{"compound": "orthorhombic SrGdO(BO3)", "space_group": "Pnma", "method": "r²SCAN", "electron band mass [m_0]": 0.59}
{"compound": "tetragonal AmTl9Po6", "space_group": "I4/m", "method": "r2SCAN+rVV10", "net magnetization [μB per atom]": 0.38}
{"compound": "orthorhombic La2ScAg", "space_group": "Imm2", "method": "r²SCAN", "free-carrier plasma energy without interband screening [eV]": 2.95, "minimum unscreened plasma energy over polarizations [eV]": 2.56, "lowest plasmon frequency [eV]": 10.90, "plasmonic quality factor −ε1/ε2 at 633 nm": 0.43, "solar absorptivity of the opaque material [%]": 35, "visible transmittance T_vis at a film thickness of 10 nm [%]": 25}
{"compound": "trigonal BaVMo2O8", "space_group": "P-3m1", "method": "r2SCAN+U", "formation energy per atom [eV/atom]": -2.37}